Simulation summary

| Crystal | Space group | Case | Functional | Result |
|---|---|---|---|---|
| scandium iron telluride Sc₆FeTe₂ | P6̄2m, No. 189 | (101̄0)-oriented surface | DFT (r2SCAN) | surface energy γ 0.79 J m⁻² |
| Li2CaSiO4 | I-42m | - | DFT (r2SCAN) | energy of the self-trapped hole level above the valence band maximum 2.28 eV; self-trapping energy of the hole polaron 0.727 eV |